At the MACE-MPA-0 (machine-learned potential) level, a sheet of Ge1 Sb4 Se8 Sn1 shows a formation enthalpy of -0.27 eV atom⁻¹.